{"compound": "o-HfO2", "space_group": "Pca2_1, #29", "system": "migration of the N_O–V_O pair, path: the lowest for long-range travel along one line, charge +1", "method": "HSE06", "remark": "not checked against measurements", "diffusion energy barrier [eV]": 1.31}
{"compound": "gaseous Ir(CO)3", "system": "name: tricarbonyliridium", "method": "ωB97M-V//ωB97X-D3(BJ)", "Ir 5d AO contribution to the ionized MO (vertical ionization) [%]": 31, "C 2p AO contribution to the ionized MO (vertical ionization) [%]": 27, "C 2s AO contribution to the ionized MO (vertical ionization) [%]": 13, "O 2p AO contribution to the ionized MO (vertical ionization) [%]": 12, "Ir 6s AO contribution to the ionized MO (vertical ionization) [%]": 9, "fraction of the orbital vacated by vertical ionization not spanned by the occupied free-atom shells [%]": 9}
{"compound": "the reaction MoCl4* → MoCl3* + Cl* on Mo(111)", "method": "r2SCAN+rVV10//rev-vdW-DF2", "remark": "the same calculation in rev-vdW-DF2 missed its lab check; it probably has a faster way to split; the saddle is mainly another motion than the bond's breaking; further bonds break past the saddle", "E_TS − E_IS, with the adsorbed reactant as initial state [eV]": 0.06, "E_TS − E(gas-phase reactant) [eV]": -5.77}
{"compound": "EtCpH on Rh(211)", "system": "EtCpH: 1-ethylcyclopentadiene", "method": "detailed balance with unit sticking on optB88-vdW//rev-vdW-DF2", "remark": "the same calculation in rev-vdW-DF2 missed its lab check on binding energies", "log10 of the thermal desorption rate constant k_des in s⁻¹ at 200 °C": -12.2, "log10 of the thermal desorption rate constant k_des in s⁻¹ at 300 °C": -6.8, "log10 of the thermal desorption rate constant k_des in s⁻¹ at 400 °C": -3.1}
{"compound": "a-SiO2 surface at a coverage of 4.1 F nm⁻²", "system": "etch step (*O)2SiF2 + H2O(g) → (*O)SiF2(OH) + *OH (H2O breaking the Si-O back bond), at the Si that starts bonded to F at 1.56, F at 1.58, O at 1.60 and O at 1.61 Å, whose 1.61 Å bond breaks, 1.45 nm² cell", "method": "transition-state theory on r2SCAN+rVV10", "remark": "this method missed its lab check on barriers; one patch of a glass that a learned potential made; one site of one small amorphous model; the surface is metastable, as it has a lower form", "log10 of the forward rate per vacant site (s⁻¹) from the gas at a reactant partial pressure of 1 Torr and 25 °C": -10.9, "log10 of the forward rate per vacant site (s⁻¹) from the gas at a reactant partial pressure of 1 Torr and 250 °C": -5.3, "log10 of the forward rate per vacant site (s⁻¹) from the gas at a reactant partial pressure of 1 Torr and 600 °C": -2.1, "log10 of the rate constant in s⁻¹ for reaction from the adsorbed state at 25 °C": -6.7, "log10 of the rate constant in s⁻¹ for reaction from the adsorbed state at 250 °C": 1.1, "log10 of the rate constant in s⁻¹ for reaction from the adsorbed state at 600 °C": 5.2}
{"compound": "the gas-phase dissociation SnCl4(thf) → SnCl3(thf) + Cl", "system": "thf: tetrahydrofuran", "method": "PBE0-D3(BJ)//ωB97X-D3(BJ)", "remark": "not checked against measurements", "bond dissociation energy at 0 K [eV]": 3.37}
{"compound": "clean (0001) surface of ruthenium", "system": "bis(cyclopentadienyl)ruthenium adsorbed on a full inhibitor layer of acetylacetone (enol) (bound by Hacac → C5H7O2* + ½ H2; 2.5 per nm²), less one molecule per cell,, 1.57 nm² cell, gas at 10 Pa", "method": "transition-state theory on r2SCAN+rVV10", "remark": "not checked against measurements; with estimated vibrations", "base-10 logarithm of the equilibrium fractional coverage of the intact adsorbate at 250 °C, without reactions": -4.8}
{"compound": "gas-phase reaction Co(MeCp)2 + NH3 → Co(MeCp)(NH2) + MeCpH", "method": "ωB97M-V//PBE0-D3(BJ)", "remark": "not checked against measurements; a ground state's spin is unsure; the products need a change of spin; the barrier from the reactants' complex may be much higher", "ΔH^‡ at 298 K for one step, referenced to isolated reactants [kJ/mol]": 135.9, "Δ‡G (one step, 298 K, 1 bar, from separated reactants) [kJ/mol]": 180, "Δ‡G (one step, 500 K, 1 bar, from separated reactants) [kJ/mol]": 212, "Δ‡G (one step, 700 K, 1 bar, from separated reactants) [kJ/mol]": 244}
{"compound": "bare, distorted (100) surface of cubic TaN", "system": "Si atom (bonded to N of the surface) of reacted SiCl4 (split into Si (on N) and 4 × Cl (on Ta)), coverage 0.65 per nm²", "method": "PBEsol ΔSCF on r2SCAN+rVV10 geometries", "remark": "its lab check passed, but had no case like this; the thin slab distorts; the surface is metastable, as it has a lower form; the slab is probably too thin, so it may be 0.4 eV off; other products may be lower", "binding energy of the Si 2p3/2 photoemission line (zero at the Fermi level, calibrated using one measured line) [eV]": 101.26}
{"compound": "anatase TiO2 with 1 N for O and 1 interstitial H in 8 formula units", "system": "lowest arrangement found, stress-free, space group Cm, the ideal anatase cell's axes a ≤ b", "method": "LDA", "remark": "not checked against measurements; includes local shifts around the defects", "avg. Ti polar shift ∥ a [Å]": 0.018, "avg. Ti polar shift ∥ b [Å]": 0.000, "average Ti polar off-centering along c [Å]": 0.004, "ionic polarisation (point-charge model, formal valences) [μC/cm2]": 3.2}
{"compound": "gaseous CuI", "system": "name: copper monoiodide", "method": "ωB97M-V//ωB97X-D3(BJ)", "I 5p AO contribution to the ionized MO (vertical ionization) [%]": 92, "Cu 3d AO contribution to the ionized MO (vertical ionization) [%]": 7, "r.m.s. radius of the orbital that loses an electron on vertical ionisation [Å]": 1.6}
{"compound": "CoSi2", "space_group": "Fm-3m, #225", "system": "aluminum substitutional on silicon, rich limits set by the pure elements or spontaneous vacancies, ignoring other compounds", "method": "PBEsol on r2SCAN geometries", "remark": "not checked against measurements", "Al impurity formation energy in the Co-rich limit, referenced to bulk Al [eV]": -0.50, "Al impurity formation energy in the Si-rich limit, referenced to bulk Al [eV]": 0.37}
{"compound": "amorphous In-Ga-Zn oxide (In:Ga:Zn = 4:2:3)", "system": "O atom (bonded to 3 In; 2.69 Å from the defect) at interstitial H (charge -1; as a hydroxyl; nearest metals In at 2.6 Å, In at 2.8 Å, Zn at 2.8 Å, In at 2.9 Å and Zn at 3.0 Å)", "method": "HSE06 on r2SCAN geometries", "remark": "such values missed their lab check; a learned potential made the glass; it may ionize in a larger cell; metals trap two of the electrons, and in HSE06 such forms are almost never as stable as charge +1", "¹⁷O quadrupole coupling C_Q (eQV_zz/h) [MHz]": 5.43}
{"compound": "Cu substitution for W at the (114)[1-10] symmetric tilt GB in C11b-type WSi2", "system": "one solute atom per 0.82 nm²", "method": "r²SCAN", "remark": "not checked against measurements", "min E_seg vs. substitutional solute in bulk WSi2 (E_seg < 0: segregation favored) [eV]": -1.78}
{"compound": "the gas-phase reaction SnH3(OSiMe3) → SnH2 + SiMe3(OH)", "method": "transition-state theory on ωB97M(2)//PBE0-D3(BJ)", "remark": "not checked against measurements", "log10 of the first-order rate coefficient at the high-pressure limit, in s⁻¹, at 200 °C": -10.5, "log10 of the first-order rate coefficient at the high-pressure limit, in s⁻¹, at 300 °C": -6.3, "log10 of the first-order rate coefficient at the high-pressure limit, in s⁻¹, at 400 °C": -3.4}
{"compound": "Si-terminated MoSi2(10-11) slab (hexagonal bulk structure) with CH2CHC adsorbed", "method": "rev-vdW-DF2", "nearest surface Si distance from adsorbate C [Å]": 1.92, "nearest surface Mo distance from adsorbate C [Å]": 2.24, "maximum C-C bond length within the adsorbate [Å]": 1.48, "d_C–H of the adsorbed species [Å]": 1.10}
{"compound": "[RuO(H2O)5]²⁺(aq) + HF(aq) ⇌ [RuF(OH)(H2O)4]²⁺(aq) + H2O", "method": "PBE0-D3(BJ)/SMD//B3LYP-D4 with 12 explicit outer waters", "remark": "not checked against measurements, and ωB97M-V/SMD's mean absolute error on binding constants is 1.8 log units", "log K at 25 °C": -1.3}
{"compound": "isolated slab with 6 metal-atom layers built from bulk P21/c ZrO2 in the (-111) orientation", "system": "bare, doped with 1 Sr for Zr and 1 O vacancy per 44 Å² cell, dopants in the outermost cation layer", "method": "r2SCAN+rVV10", "remark": "not checked against measurements", "dopant formation energy with rock-salt SrO as source and monoclinic ZrO2 as sink [eV per Sr]": -0.874, "doping-induced change in the vacuum level difference (dopant-side surface minus opposite surface) [eV]": -1.25}
{"compound": "nitrogen adatom on free-standing monolayer hexagonal BN", "method": "r2SCAN+rVV10", "remark": "not checked against measurements", "binding energy of the free neutral atom to the sheet (positive if bound) [eV]": 0.20}
{"compound": "rutile cell of 8 TiO2 formula units with 2 Ti replaced with Sc and 1 O atom removed", "system": "lowest arrangement found, (110) film clamped to the lattice of MoO2, space group Cm, the ideal rutile cell's axes a ≤ b, single domain at 0 K and fixed strain", "method": "r2SCAN+rVV10 with PBEsol's Born charges and ε∞", "remark": "this method missed its lab check; for one orientation of the dopants; r2SCAN+rVV10 missed a lab check of how strain shifts anatase's soft mode; undoped rutile TiO2 comes out much too soft", "induced OOP polarization at 1 MV/cm (dielectrically softer sense) [μC/cm2]": 0.83, "stored energy density at an out-of-plane field of 1 MV/cm in the softer direction [J/cm³]": 0.42}
{"compound": "gas-phase dissociative ionization e⁻ + Al(tBu)3 → Al(tBu)2 + tBu⁺ + 2 e⁻", "method": "PBE0-D3(BJ)//ωB97X-D3(BJ)", "remark": "not checked against measurements", "0 K thermochemical threshold energy [eV]": 9.34}
{"compound": "electron-induced heterolytic cleavage MoF6 → MoF5⁺ + F⁻ in the gas phase", "method": "PBE0-D3(BJ)//ωB97X-D3(BJ)", "remark": "not checked against measurements", "0 K thermochemical threshold energy [eV]": 10.45}
{"compound": "Co-segregated Ru(0001)/TaN(0001) coincidence interface, with TaN in the WC prototype and N-terminated", "system": "one solute atom per 1.01 nm², matched at 16:13 surface cells, rotated by 13.9°, TaN strained by 2.2% and 2.2%", "method": "r²SCAN", "remark": "not checked against measurements; an idealized interface, with no sites tried inside the TaN; the fracture surfaces are metastable", "free-surface segregation energy of a solute from a substitutional site in bulk Ru to the TaN fracture surface (negative if bound) [eV]": -0.64}
{"compound": "F⁻-induced Si–N bond scission in the SiBN model cluster Si(NH2)3-NHBH2 in water", "system": "3 further explicit waters, etchant at 1 mol/L, associative path", "method": "PBE0-D3(BJ)/SMD//B3LYP-D4", "remark": "this method missed its lab check; ωB97M-V's Si-N barriers are far below those from measured etch rates", "Gibbs energy of activation at 25 °C taken as the largest increase from the reactants or any preceding minimum [kJ/mol]": 109.0, "base-10 logarithm of the per-bond Eyring rate in s⁻¹ at 25 °C and an etchant concentration of 1 mol L⁻¹": -6.3}